Simulation summary

HSE06 run on O vacancy–NH complex near the amorphous SiO2/amorphous InGaZnO4 interface (model 2), 1.7 Å into the amorphous SiO2 from interface 1 (remark: one site in one model; includes a wider rearrangement of the stack; not checked against measurements) finished: binding energy (positive if bound) relative to a free NH radical (charge +2 before and after) = 3.84 eV, binding energy (positive if bound) relative to a free NH radical (Fermi level at mid-gap of amorphous InGaZnO4) = 5.03 eV